Simulation summary

compound & symmetry & case & method & wavenumber of the lowest-lying optical phonon at the Brillouin zone centre (negative if imaginary) [1/cm] \\
\hline
AgAlO$_{2}$ & Pna2$_{1}$, No. 33 & +4.5% axial strain along [001] at fixed cross-section & PBEsol & 43.39 \\